Calculated properties

trigonal BaO₆RuSb [P312], neutral Ru self-interstitial, 27-site supercell; HSE06; computed occupied-unoccupied gap: 0.835 eV; total magnetic moment per cell: 7 μ_B; max. atomic spin moment ms: 1.704 μ_B
monoclinic Ga₂SSe₂ [Cm], neutral S monovacancy, 30-site supercell; GW (G0W0 from r2SCAN); computed occupied-unoccupied gap: 0.837 eV
orthorhombic GeSi₂ [Fmmm], neutral Ge monovacancy (next to 2 Ge and 2 Si), 60-site supercell; SCAN+rVV10; computed occupied-unoccupied gap: 0.000 eV
orthorhombic AlGa₄In₂Sb₇ [Imm2], Sn at the Sb position (next to 1 Ga and 3 In), 1 out of 14; HSE06 (remark: doubtful: the cell isn't fully relaxed); computed occupied-unoccupied gap: 0.000 eV
triclinic ordered Cd₀.₅Hg₀.₅Se₀.₇₅Te₀.₂₅ [P1]; LAK; computed occupied-unoccupied gap: 0.137 eV
rhombohedral CrGaO₆V₂ [R3]; HSE06; computed occupied-unoccupied gap: 2.547 eV; max. atomic spin moment ms: 2.544 μ_B
monoclinic ordered Hg₀.₅Zn₀.₅S₀.₇₅Se₀.₂₅ [Pm], As at the S position (site 2 of 3), 1 out of 12; PBEsol+D3(BJ); computed occupied-unoccupied gap: 0.000 eV
GaAlPSb [P-4m2], neutral P-on-Ga antisite, 32-atom cell; HSEsol; computed occupied-unoccupied gap: 0.000 eV
hexagonal AuPSr [P6₃/mmc]; PBEsol; computed occupied-unoccupied gap: 0.000 eV
triclinic AlLuNb₂O₈ [P1], Ti at the Nb position (6-fold site), 1 out of 6; r2SCAN; computed occupied-unoccupied gap: 1.308 eV
trigonal Cd₃Hg₃S₄Te₂ [P3m1]; r2SCAN; computed occupied-unoccupied gap: 0.000 eV
monoclinic ordered Cd₀.₂Hg₀.₈S₀.₅Se₀.₅ [Cm], Sb at the Se position (site 2 of 5), doped with 20% antimony; TM; computed occupied-unoccupied gap: 0.000 eV
triclinic P₄PtSi₄ [P1], Ga at the Si position (site 4 of 4), 1 out of 16; PBEsol; computed occupied-unoccupied gap: 0.000 eV
orthorhombic CdSTe₂Zn₂ [C222], Bi at the Te position, doped with 12.5% bismuth; optB88-vdW; computed occupied-unoccupied gap: 0.000 eV
rhombohedral BiFeO3 [R3c], Mo substituting for Fe, 1 in 6; HISS; computed occupied-unoccupied gap: 2.336 eV; total magnetic moment per cell: 2 μ_B; max. atomic spin moment ms: 4.146 μ_B
cubic BaO₃Sn [Pm3̄m], Ce at the Ba position, 1 out of 8; HSE06; computed occupied-unoccupied gap: 0.000 eV
hexagonal AsBiK₄Na₂ [P6̄m2], Te at the As position, 1 out of 4; LDA; computed occupied-unoccupied gap: 0.000 eV
rhombohedral Ca₂HN [R3̄m], neutral Ca monovacancy, 28-site supercell; DD-RSH-CAM; computed occupied-unoccupied gap: 1.697 eV; total magnetic moment per cell: 2 μ_B; max. atomic spin moment ms: 0.638 μ_B
chalcopyrite GeSb₂Zn [I4̄2d], Sn at the Sb position, 1 out of 16; LDA; computed occupied-unoccupied gap: 0.000 eV
monoclinic ordered Ga₀.₈₇₅Al₀.₁₂₅As₀.₂₅Sb₀.₇₅ [Pm]; r2SCAN; computed occupied-unoccupied gap: 0.076 eV
triclinic FeLa₂O₆Sc [P1̄], neutral O self-interstitial, 30-site supercell; HSE06 (remark: not the ground state); computed occupied-unoccupied gap: 3.344 eV; total magnetic moment per cell: 15 μ_B; max. atomic spin moment ms: 4.149 μ_B
orthorhombic KLaO₆Ti₂ [Imm2], N at the O position (site 2 of 3), 1 out of 24; PBEsol; computed occupied-unoccupied gap: 0.544 eV
In5AlAs4Sb2 [P1], neutral As vacancy (site 1 of 4), 24-atom cell; HSE06; computed occupied-unoccupied gap: 0.000 eV
tetragonal AlBN₂ [P4̄m2], neutral N monovacancy (next to 2 Al and 2 B), 32-site supercell; LMBJ; computed occupied-unoccupied gap: 0.000 eV